Computed values

At the r2SCAN+rVV10 level, bis(cyclopentadienyl)dimethylhafnium adsorbed on a full inhibitor layer of acetylacetone (enol) (bound by Hacac → C5H7O2* + ½ H2; 2.7 per nm²) on pristine W(110) (A = 1.48 nm² per cell) shows a shortest distance from the molecule's H to an inhibitor's H of 2.15 Å, a height of the precursor's Hf above the undisturbed layer's top heavy atom of 3.5 Å and a net Bader charge of the adsorbed molecule of 0.00 e. According to PBEsol, diffusion of the Sc vacancy along the Σ5 (210)[001] symmetric tilt grain boundary in L12 Al3Sc (remark: not checked against measurements) has a segregation energy from the same defect in bulk Al3Sc (negative if bound) of -0.28 eV. At the r2SCAN+rVV10 level, Si(110), with one H on each top Si atom, after adsorbing 3.2 H per nm² (1.25 nm² cell) (remark: a rebuilt layer, which a real surface needn't reach; from a provisional projection) shows a mean H-Si ICOHP (added H bonded to 1 Si) of -6.17 eV and a mean H-Si bond order ICOBI (added H bonded to 1 Si) of 0.94. At the PBEsol ΔSCF on r2SCAN+rVV10 geometries level, an N atom (bonded to 2 C and Zr) of intact adsorbed ZrCp(NMe2)3 on clean α-Al$_{2}$O$_{3}$(0001) surface (θ = 0.73 nm⁻²) (remark: not checked against measurements; partly dissociated, with a bond stretched by over 18%; at best metastable, as a reacted form is lower) shows a core-level N 1s binding-energy shift (relative to N bonded to 2 C and Zr in gaseous ZrCp(NMe2)3) of -0.05 eV. According to RPBE, Zn migration along the Σ5 (210)[001] symmetric tilt grain boundary in fcc Cu (remark: the same calculation in r2SCAN missed its lab check) has an activation energy including any defect formation (along [1-20]) of 0.71 eV. At the CCSD(T)//ωB97X-D3(BJ) level, the gas-phase DEA pathway of Se(OH)$_{2}$ with Se(OH)⁻ as the ionic fragment and OH as the neutral fragment (remark: not checked against measurements) shows a thermochemical threshold energy at 0 K of 1.13 eV. At the PBEsol level, monoclinic (P21/c) HfO2 (clamped to the polar phase's (011) plane at 0% biaxial strain, in its own lowest orientation) (remark: not checked against measurements) shows a mean static permittivity (at fixed strain) of 23.7, a static permittivity normal to the film (at fixed strain, with its long axis at about 45° to the film's normal, its twofold axis in the film's plane and the normal within its acute angle) of 19.4, a mean optical permittivity of 4.96, a lowest principal static permittivity (at fixed strain) of 16.6, a middle principal static permittivity (at fixed strain) of 25.0 and a highest principal static permittivity (at fixed strain) of 29.7. At the PBEsol level, the band of the antisymmetric deformation of CH3 bonded to N (the lower in wavenumber of 2 such; 2 modes per cell) at the reacting site after the step Hf(NMe2)4 → Hf(NMe2)3* + NMe2* on pristine Ru(0001) (in-plane cell area of 1.0 nm²) (remark: such values missed their lab check in r2SCAN+rVV10; the product may have lower forms) shows a harmonic wavenumber (intensity-weighted mean) of 1303 cm-1.